Calculated properties

At the HISS level, TiNb2Ga4 (I4/mmm, No. 139) shows a N(E) within ~0.4 eV of EF of 0.262 states/eV per atom.
At the PBEsol level, a neutral Cr vacancy (V_{Cr}) in TiCrN (P4/nmm, No. 129) (24-atom supercell) shows a N(E) within ~0.4 eV of EF of 0.530 states/eV per atom, a spin polarization around the Fermi energy of 0.44 %, a total spin moment ms of the cell of 0.333 μB and a largest on-site spin moment of 0.126 μB.
At the HSE06 level, an As-for-Cu substitution (As_{Cu}) in wurtz-stannite Cu2CdSiSe4 (1 out of 8) (remark: doubtful: the result may have an error that comes from the set-up or the analysis) shows a mean distance between the dopant and its 4 nearest neighbours of 2.578 angstrom.
At the PBEsol level, YAl2InN4 (C2/m, No. 12) shows a static k value of 31.